Simulation summary

When WO2 (space group #60) is calculated with r²SCAN, the formation energy per atom is -2.05 eV atom⁻¹. In the lab, WO2 (P21/c) shows a formation enthalpy of -563 kJ/mol (298 K).

We ran HSE on Rb6As2TeSe3S4 (space group #11) and found that its formation energy per atom is -0.92 eV atom⁻¹.

When BN (space group #194) is calculated with HSE06+D3, the formation energy per atom is -1.34 eV atom⁻¹. Measurements on it find a formation enthalpy of -252.3 kJ/mol (hexagonal, 298 K).

When K9Ti9SbTe17 (space group #156) is calculated with r²SCAN, the formation energy per atom is -1.00 eV atom⁻¹.